{"compound": "Li₃BaAlTe₄", "space_group": "I222, #23", "method": "HSEsol", "computed least direct gap [eV]": 2.71, "density [g/cm³]": 4.59, "energy above competing phases [meV/atom]": 52}
{"compound": "KNb₃O₈", "space_group": "Pm3̄m, #221", "method": "r2SCAN", "computed least direct gap [eV]": 0.94}
{"compound": "KScTi₂O₆", "space_group": "Amm2, #38", "method": "r2SCAN", "computed least direct gap [eV]": 3.28}
{"compound": "GeHCl₃", "space_group": "Pnma, #62", "method": "HSE06", "computed least direct gap [eV]": 6.37}